Computed values

Within r2SCAN meta-GGA, monoclinic Y4As2SbBi [P2/m] is found to have an average distance from Y to its 6 nearest neighbors of 3.023 angstrom. Within DFT (PBEsol), La4Y3ScO12 [P-1] is found to have an average distance from Y to its 6 nearest neighbors of 2.240 angstrom. Within r2SCAN meta-GGA, monoclinic MoYN3 [C2/c] is found to have an average distance from Y to its 6 nearest neighbors of 2.400 angstrom. Within r2SCAN meta-GGA, Y4GeBiTe2 [P2/m] is found to have an average distance from Y to its 6 nearest neighbors of 3.083 angstrom. monoclinic Al2Sc2YN5 [C2/m] was studied in r2SCAN meta-GGA, where its average distance from Y to its 6 nearest neighbors equals 2.316 angstrom.